## TiPd₃SiGe in P-6m2
MACE-MPA-0 (machine-learned potential) results
atomic volume: 15.1 Å³/atom

## Sn₄S₆SeTe in P3m1
r²SCAN+rVV10 results
formation energy: -0.47 eV/atom

## ordered Sn₀.₅Ge₀.₅O₂ in I-4
optB88-vdW results
remark: doubtful: it includes the strain energy of another functional's geometry
formation energy: -1.36 eV/atom

## L12 NpGa₃
HSE06 results
total magnetic moment per atom: 0.00 Bohr magnetons per atom

## Na₄AlGaF₁₀ in C2/m, sheared by +3.6% between the [100] and [010] axes
CAM-B3LYP results
calculated smallest valence-to-conduction band gap at the same k-point: 11.41 eV
median of the energy distribution of optical transitions: 21.77 eV

## gamma-Ti₃O₅ in C2/c, sheared by +4.5% between the [010] and [100] axes
r²SCAN results
average nearest-neighbour interatomic distance: 1.944 Å
minimum distance from O to its nearest neighbors: 1.883 Å
maximum first-shell bond length around oxygen: 2.197 Å

## Fe₂Pt₃Pd₂ in C2/m
PBEsol+DMFT results
largest long-lived d-shell local moment in the paramagnetic state: 2.743 μ_B
largest equal-time local magnetic moment of any d shell: 2.920 μ_B

## gittinsite (CaZrSi₂O₇)
DD-r²SCANH results
calculated VBM–CBM gap: 8.18 eV